DFT results

(-111)-oriented monoclinic HfO2 with a hydroxylated surface holding 2.3 terminal OH, 2.3 bridged OH and 2.3 H2O per square nanometre, C atom (in C4H10AlO; bonded to H, O and 2 C) of the adsorbed product of the step O-H* + AlMe2(OiPr) → O-AlMe(OiPr)* + CH4, adsorbed at an areal density of 0.76/nm² by r²SCAN on r²SCAN+rVV10 geometries (remark: the product may have lower forms) → ground-state q_Bader(C) 0.54 e, Bader charge on core-ionised C, counting the hole's positive charge -0.56 e, number of electrons gained by the adsorbate on core-hole formation from Bader analysis, which overestimates the charge transfer 0.14
amorphous Si3N4 (F: 4.3 nm⁻², NH: 4.3 nm⁻²), C atom (in C2H3O2; bonded to 2 O and C) of reacted acetic acid (split into C2H3O2 (on Si) and H (on N)), adsorbed at an areal density of 0.86/nm² by r²SCAN on r²SCAN+rVV10 geometries (remark: one small patch, and a learned potential made the glass; the surface is metastable, as it has a lower form; other products may be lower) → ground-state q_Bader(C) 1.61 e